Simulation summary

hexagonal Co (cobalt) in No. 194, random distribution of interstitial hydrogen, 6.2 per 100 lattice sites, begun with parallel moments, atoms at rest, averaged over directions, two spin channels in parallel by LDA + Kubo-Greenwood on PBEsol geometries (remark: not checked against measurements; the extrapolation to zero broadening is over 20% unsure; may be somewhat high, as the method gives the perfect crystal a resistivity too; spin mixing could raise it; functionals differ widely on it) => residual resistivity 4.9 μΩ cm, residual resistivity per defect concentration 0.78 μΩ cm per % of sites
cubic CoSi2 (cobalt disilicide) in No. 225, random substitution of silicon by boron, 12.1 per 100 lattice sites, or 18% of the Si sites, atoms at rest, averaged over directions by LDA + Kubo-Greenwood on PBEsol geometries (remark: not checked against measurements; many defects may have changed form on relaxing) => residual resistivity 214 μΩ cm, residual resistivity per defect concentration 18 μΩ cm per % of sites
CuAl2 in I4/mcm, antisite disorder, long-range order parameter 0.74, where 1 is ordered and 0 random, atoms at rest, averaged over directions by PBEsol + Kubo-Greenwood (remark: not checked against measurements) => residual resistivity 15.3 μΩ cm
amorphous Rh65B35 (a-Rh65B35), melt-quenched, atoms at rest by LDA + Kubo-Greenwood on PBEsol geometries (remark: the same calculation in r2SCAN missed its lab check on glasses; not fully relaxed; a learned potential made the glass) => residual resistivity 104 μΩ cm